Calculated properties

With PBEsol, we obtain for trigonal Hf₄CN₃ [P-3m1, no. 164] (remark: without LO-TO splitting) a highest Γ-point phonon frequency of 703 cm-1.